Simulation summary

crystal & symmetry & case & method & remark & result \\
\hline
Hf0.625Mo0.375O2 & P21/c & random alloy & HSE06 & - & computed band gap 2.48 eV \\
CaCrO$_{4}$ (calcium chromate(VI)) & I4$_{1}$/amd & Ca vacancy & r2SCAN with HSE06 band edges & - & emission width at 300 K (electron capture at charge -1) 0.50 eV \\
orthorhombic YFeO3 & Pnma & (001) surface, ending in 2 O over O, from the bulk band edges & HSE06 & - & electron affinity 2.85 eV \\
Sc$_{6}$Sb$_{5}$Se & C2/m & (10-1) surface plane, outermost layer Sc$_{6}$Sb$_{5}$Se, subsurface Sc$_{6}$Sb$_{5}$Se & r2SCAN & - & tensile surface stress averaged over directions 1.5 N/m \\
Ti$_{2}$KH$_{2}$F$_{11}$ & P-1 & (100) surface plane, outermost layer 2 F, subsurface F & r2SCAN & - & tensile surface stress averaged over directions 0.0 N/m \\
Ru$_{2}$InO$_{6}$ & P-3m1 & (20-21) surface plane, outermost layer 4 O, subsurface Ru$_{2}$O$_{2}$ & r2SCAN & - & surface energy 1.08 J/m2 \\
1T-stannic sulfide & - & Fe-for-Sn substitution & r2SCAN+rVV10 with HSE06 band edges & further charges may be stable & zero phonon line (hole capture at charge -1) 1.34 eV; relaxation energy (hole capture at charge -1) 0.22 eV; emission peak if radiative (hole capture at charge -1) 1.12 eV; emission width at 300 K (hole capture at charge -1) 0.25 eV \\
cubic yttrium sesquioxide & Ia-3 & pair made of a Ge-for-Y substitution and a Si-for-Y substitution & HSE06 & - & transition level above valence band (+3/+2) 0.56 eV; transition level below conduction band (+3/+2) 5.10 eV; transition level above valence band (+2/0) 3.30 eV; transition level below conduction band (+2/0) 2.36 eV; transition level above valence band (0/-2) 4.92 eV; transition level below conduction band (0/-2) 0.73 eV \\
zincblende GeSi & F-43m & Al-for-Si substitution & r2SCAN with HSE06 band edges & - & transition level above valence band (0/-1) 0.03 eV; transition level below conduction band (0/-1) 1.07 eV \\
BeCdSi2P4 & I-4 & (110) surface, ending in P over BeSi, from the bulk band edges & HSE06 & - & ionization potential 6.11 eV \\
orthorhombic yttrium(III) fluoride & - & diffusion of interstitial Cu, +2 charge state, unpaired electrons: 1 & HSE06 & - & migration barrier (along [0 1 0]) 1.71 eV \\
InNbO$_{4}$ (indium orthoniobate) & C2/m & In interstitial, growth conditions giving the lowest defect formation energy & r2SCAN with HSE06 band edges & further charges may be stable & formation energy with Fermi level in mid gap -0.26 eV \\
molybdenite (moly disulfide) & P6$_{3}$/mmc & pair made of a C-for-S substitution and a F-for-S substitution & r2SCAN & at or just beyond a band edge in HSE06 & transition level above valence band (+1/0) -0.14 eV \\
V$_{2}$Ta$_{2}$SrO$_{11}$ & Cm & (001) surface plane, outermost layer a half layer of SrO$_{2}$, subsurface V and 2 O, from the bulk band edges & r2SCAN & - & electron affinity 3.03 eV \\
IrCuSr$_{3}$O$_{6}$ & C2/c & neutral O vacancy, Wyckoff position 8f (0.06, 0.34, 0.04), in the O-rich limit & r2SCAN & - & formation energy 3.59 eV \\
beta-tantalum oxide nitride & P2$_{1}$/c & O vacancy & DD-RSH-CAM & further charges may be stable & transition level above valence band (+2/+1) 2.44 eV; transition level below conduction band (+2/+1) 0.95 eV; transition level above valence band (+1/0) 2.78 eV; transition level below conduction band (+1/0) 0.60 eV \\